Computed values

In-Ga-Zn oxide (amorphous, 2:1:1 metal atomic ratio), In atom (neighbours O at 2.05, 2.11, 2.16, 2.17 and 2.18 Å; nearest metal Zn at 3.06 Å; 2.52 Å from the defect) at interstitial H (charge +1; as a hydroxyl; nearest metals In at 2.5 Å, Ga at 2.7 Å, In at 2.7 Å, In at 2.8 Å and In at 3.1 Å) | LAK on r²SCAN geometries (remark: such values missed their lab check, which had only other elements; a learned potential made the glass; the sign means little, as η is near 1) | C_Q(¹¹⁵In) 299 MHz | quadrupolar asymmetry parameter η$_Q$ 0.90
one Cs atom on free-standing monolayer 1H-WSe2 with two Se vacancies, one in each face and as close as they can be, where it lands, in a periodic sheet of 79 atoms | HSE06+rVV10 on r²SCAN+rVV10 geometries | HOMO energy relative to the vacuum level on the atom's side -4.08 eV | LUMO energy referenced to vacuum at the atom-bearing face -3.23 eV
amorphous InGaZnO$_4$ quenched at 3 K/ps, Zn atom (neighbours O at 1.82, 1.91 and 1.98 Å; nearest metal Ga at 2.78 Å; 2.32 Å from the defect) at an O vacancy (charge +2; the missing O was bonded to 1 In, 1 Ga and 1 Zn; nearest metals Ga at 2.2 Å, In at 2.3 Å, Zn at 2.3 Å, Zn at 2.7 Å and Zn at 3.2 Å) | LAK ΔSCF on r²SCAN geometries (remark: not checked against measurements; a learned potential made the glass; without the cell's charged background, about 0.2 eV higher per unit of positive charge) | Zn 2p core-level binding energy shift relative to the Zn average in the defect-free film 0.74 eV
the aqueous cleavage of the Si-N bond of Si(NHSiH3)2(OH)-NHSiH3 (a cluster model of silicon nitride) by water (helped by H3PO4), 3 further explicit waters, etchant at 1 mol/L, associative path | PBE0-D3(BJ)/SMD//B3LYP-D4 (remark: this method missed its lab check; the change with temperature is unreliable; ωB97M-V's Si-N barriers are far below those from measured etch rates) | log10 of the per-bond transition state theory rate in s⁻¹ at 80 °C in 1 M etchant 2.6 | log10 of the per-bond transition state theory rate in s⁻¹ at 160 °C in 1 M etchant 2.3
pristine Mo(110), reaction GaMe3 → GaMe2* + Me* (GaMe3 = trimethylgallium) at a full inhibitor layer of (dimethylamino)trimethylsilane (bound by SiMe3(NMe2) → SiC5H14N* + ½ H2; 2.0 per nm²), less one molecule per cell,, 1.54 nm² cell, gas at 10 Pa | transition-state theory on r²SCAN+rVV10 (remark: not checked against measurements; from a constrained structure, not a true saddle; the true top may be higher; with estimated vibrations) | log10(r$_{net}$ / s⁻¹) per site at 150 °C, competing reactions neglected 4.4 | log10(r$_{net}$ / s⁻¹) per site at 250 °C, competing reactions neglected 4.3 | log10(r$_{net}$ / s⁻¹) per site at 350 °C, competing reactions neglected 4.3
gas-phase reaction BHI2 → BHI + I | PBE0-D3(BJ) | d(B-I) to the leaving ligand in the reactant 2.101 Å | total Wiberg-Mayer bond order to the leaving ligand 1.34 | relaxed bond stiffness (inverse compliance) of the bond being cleaved 238 N/m | net Bader charge on the leaving group in the reactant -0.27 e | vertical bond dissociation energy, electronic energy only 378 kJ/mol
amorphous HfO$_2$ slab terminated by 6.7 F per nm², reaction F* + aniline → NHPh* + HF, 1.19 nm² cell, gas at 10 Pa | transition-state theory on optB88-vdW//r²SCAN+rVV10 (remark: r2SCAN+rVV10 missed its lab check on sticking probabilities; includes a rearrangement of the surface; one patch of a glass that a learned potential made; the slab has a lower form) | Arrhenius E$_a$ of the reaction from the adsorbed state at 250 °C 2.15 eV | common logarithm of the forward reaction rate coefficient (per second, from the adsorbed state) at 250 °C -8.1
two-atom system of uncharged In and Lu in free space, lowest electronic state found, spin-unrestricted | scalar-relativistic r²SCAN | net unpaired electron count at an internuclear distance of 1.5 Å 2 | net unpaired electron count at an internuclear distance of 1.6 Å 2 | net unpaired electron count at an internuclear distance of 1.8 Å 2 | net unpaired electron count at an internuclear distance of 2 Å 2 | net unpaired electron count at an internuclear distance of 2.2 Å 2 | net unpaired electron count at an internuclear distance of 2.4 Å 2
orthorhombic WO$_2$ in #62 | optB88-vdW//rev-vdW-DF2 (remark: not checked against measurements) | harmonic formation enthalpy at 298 K relative to solid W and gaseous O$_2$ at 1 bar -2.163 eV/atom
reaction CH3C(CH2)C(CH2)(CH3)O* → dmbd* + O* on Ru(0001), dmbd: 2,3-dimethylbutadiene | r²SCAN+rVV10//rev-vdW-DF2 (remark: not checked against measurements) | surface reaction energy ΔE, each adsorbate in its own cell -1.46 eV
single F-for-O substitution in an amorphous oxide with cation composition In:Ga:Zn = 1:3:6, at an O site originally bonded to Zn at 1.97 Å, Zn at 1.97 Å, Zn at 1.98 Å, Zn at 2.07 Å, Fermi level at the conduction band minimum, against ½F2 and ½O2 | HSE06 (relaxed in HSE06) (remark: a learned potential made the glass; not checked against measurements; one site in one model) | formation energy in charge state +1 -0.54 eV
reaction Pt(Cp)* → Pt* + (Cp)* on Si-terminated PtSi(011) (axes b < a < c) | r²SCAN+rVV10//rev-vdW-DF2 (remark: the same calculation in rev-vdW-DF2 missed its lab check; the saddle has no imaginary mode on a rigid slab) | intrinsic activation energy of the surface step, from the adsorbed reactant 0.86 eV